Compound  Space group  System  Method  Remark  Surface energy γ [J/m2]
TaNi2  I4/mmm  (110) surface, 9.0 Å film  DFT-PBEsol  doubtful: it includes the strain energy of another functional's geometry  2.69
Al2B3N5(100) surface  #5  12.5 Å film  PET-OMat-S (machine-learned potential)  -  2.20
TiCu(110) surface  #123  3.7 Å film  DFT-PBE  doubtful: it includes the strain energy of another functional's geometry  1.61
Pt2GeSi(010) surface  #26  6.1 Å film  PET-OMAD-S (machine-learned potential)  -  1.84